r2SCAN run on VH2BO5 (space group Cc) finished: mass density = 3.05 g/cm3, energy relative to competing phases = 34 meV atom⁻¹, atomisation energy per atom = 5.30 eV per atom
r2SCAN run on FeYLiH6 (space group F-43m) finished: mass density = 3.61 g/cm3, energy relative to competing phases = -84 meV atom⁻¹, atomisation energy per atom = 3.25 eV per atom